Simulation summary

compound & case & method & remark & energy change on moving the solute from a substitutional site in bulk Cu to the segregation site [eV] \\
\hline
Ge-doped Σ11 (113)[1$\bar{1}$0] symmetric tilt grain boundary in fcc Cu & Cu substitutional site, 2.2 Å off the boundary plane, 1 solute/0.85 nm² & r²SCAN & this method missed its lab check & -0.04 \\